Calculated properties

Mo thermal ALD on Mo(321) with MoOCl$_4$ as the precursor and N$_2$H$_4$ as the co-reactant, doses: 10 Pa for 2 s then 100 Pa for 10 s, with 5 s purges / a mean-field microkinetic model on optB88-vdW//rev-vdW-DF2 (worse than guessing on published processes) (remark: this model missed its lab check; every site acts as a step edge in the model; saturation is unsure, as dense layers rebuild the surface; no growth of Mo, with solid MoO2 favoured; that may be false, as this functional puts deposition too far uphill) / net number of Mo atoms deposited per unit area per cycle at 200 °C 0.00 atoms/nm² / net number of Mo atoms deposited per unit area per cycle at 300 °C 0.00 atoms/nm² / net number of Mo atoms deposited per unit area per cycle at 400 °C 0.00 atoms/nm²